Simulation summary

formula & symmetry & functional & remark & computed band gap [eV] & expt. \\
\hline
In$_{2}$GaO$_{5}$H & Pmn2$_{1}$, orthorhombic & hybrid DFT (HSE06) & - & 3.1 & - \\
Ag2Mg2O3 & R-3m & DFT (r2SCAN) & - & 0.0 & - \\
PtMnSi & Pnma, orthorhombic & DFT (r2SCAN) & - & 0.0 & - \\
NaTaMoO6 & Cc & hybrid DFT (HSE06) & - & 3.6 & - \\
Li6Hf2TiN6 & P-31m & DFT (r2SCAN) & - & 1.7 & - \\
andalusite (Al$_{2}$SiO$_{5}$) & - & hybrid DFT (HSE06) & - & 6.8 & band gap 9.2 eV (andalusite, 300 K, normal-incidence specular reflectance) \\
UTh$_{2}$Sm$_{2}$O$_{10}$ & R$\bar{3}$m, rhombohedral & hybrid DFT (HSE06) & 4f levels left out & 2.9 & - \\
Hf3Ni4Sb4 & I-42m & G0W0 with spin-orbit coupling & - & 1.0 & - \\
ordered PtSb$_{0.5}$P$_{1.5}$ & P2$_{1}$, monoclinic & hybrid DFT (HSE06) & - & 0.7 & - \\
Nb$_{4}$AgLa$_{11}$O$_{28}$ & P1, triclinic & DFT (r2SCAN) & - & 1.4 & - \\
In$_{3}$Si$_{4}$S$_{3}$ & P$\bar{3}$m1, trigonal & hybrid DFT (HSE06) & - & 1.5 & - \\
BeZn$_{4}$Ca$_{15}$O$_{20}$ & P1, triclinic & r2SCANh & - & 4.1 & - \\
BeBaTe$_{2}$ & I$\bar{4}$2d, tetragonal & HSE06+D3 & - & 1.2 & - \\
InLaBaSiO$_{6}$ & F$\bar{4}$3m, cubic & DFT (r2SCAN) & - & 3.5 & - \\
Ta$_{2}$SiTe$_{4}$ & P2$_{1}$/c, monoclinic & r2SCAN+rVV10 & - & 0.1 & - \\
CaZrP$_{2}$O$_{8}$ & I$\bar{4}$m2, tetragonal & hybrid DFT (HSE06) & - & 5.7 & - \\